Hf3SiO8 (Immm) was studied in DFT-LDA (remark: doubtful: it includes the strain energy of another functional's geometry), where its energy of mixing from HfO2 and SiO2 in the P42/mnm structure equals 100.3 meV/atom. Within GGA-PBEsol, HfSi3O8 (Immm) (remark: doubtful: the cell and its end members may not have kept one structure) is found to have an energy of mixing from HfO2 and SiO2 in the P42/mnm structure of 163.5 meV/atom.